{"compound": "Ac1 O4 Ta1", "space_group": "I4_1/a, tetragonal", "method": "r²SCAN", "crystallographic density Dx [g/cm³]": 8.54, "energy relative to competing phases [meV/atom]": 25, "E_coh per atom [eV atom⁻¹]": 7.31}
{"compound": "Ca2 Ni3 O8", "space_group": "C2/m, monoclinic", "method": "r2SCAN+U+rVV10", "crystallographic density Dx [g/cm³]": 4.49, "energy relative to competing phases [meV/atom]": 35}
{"compound": "Ga5 Os2 Si1", "space_group": "Fmmm, orthorhombic", "method": "r²SCAN", "crystallographic density Dx [g/cm³]": 8.96, "energy relative to competing phases [meV/atom]": 285, "E_coh per atom [eV atom⁻¹]": 4.41, "Fermi-level density of states [per eV per atom]": 0.38}
{"compound": "Ba3 H12 Y2", "space_group": "P4/mbm, tetragonal", "method": "r²SCAN", "crystallographic density Dx [g/cm³]": 3.83, "energy relative to competing phases [meV/atom]": 35, "E_coh per atom [eV atom⁻¹]": 3.13}
{"compound": "La1 O1 Sb1 Zn1", "space_group": "P4/nmm, tetragonal", "method": "r2SCAN+rVV10", "crystallographic density Dx [g/cm³]": 6.73, "energy relative to competing phases [meV/atom]": -76, "E_coh per atom [eV atom⁻¹]": 4.85}
{"compound": "Pb6Nb5Se16", "space_group": "Cm", "system": "no spin", "method": "r2SCAN+rVV10", "crystallographic density Dx [g/cm³]": 7.36, "E_coh per atom [eV atom⁻¹]": 4.38, "Fermi-level density of states [per eV per atom]": 0.661}
{"compound": "C3 Ti1 Zr2", "space_group": "C2/m, monoclinic", "method": "r²SCAN", "crystallographic density Dx [g/cm³]": 6.08, "energy relative to competing phases [meV/atom]": 64, "E_coh per atom [eV atom⁻¹]": 7.41, "Fermi-level density of states [per eV per atom]": 0.13}
{"compound": "V2O5", "space_group": "P42/m", "method": "r2SCAN+D4", "crystallographic density Dx [g/cm³]": 3.84, "energy relative to competing phases [meV/atom]": 68, "measured": "V2O5 (rhombic, Pmmn): density = 3.357 g/cm³ (291 K)"}
{"compound": "B5 Hf2 Pb1 Zr1", "space_group": "Cmmm, orthorhombic", "method": "r²SCAN", "crystallographic density Dx [g/cm³]": 10.12, "energy relative to competing phases [meV/atom]": 50, "E_coh per atom [eV atom⁻¹]": 6.68, "Fermi-level density of states [per eV per atom]": 0.14}
{"compound": "Ca3 Mo1 O6", "space_group": "R-3c, rhombohedral", "method": "r2SCAN+U", "crystallographic density Dx [g/cm³]": 3.85, "energy relative to competing phases [meV/atom]": 52}
{"compound": "CePO4", "space_group": "P6222", "method": "r2SCAN+U", "crystallographic density Dx [g/cm³]": 4.08, "energy relative to competing phases [meV/atom]": 30, "measured": "density = 4.19 g/cm³ (hexagonal)"}
{"compound": "Ge3 Ti1 Zr4", "space_group": "I4/mcm, tetragonal", "method": "r²SCAN", "crystallographic density Dx [g/cm³]": 6.96, "energy relative to competing phases [meV/atom]": 43, "E_coh per atom [eV atom⁻¹]": 5.71, "Fermi-level density of states [per eV per atom]": 0.50}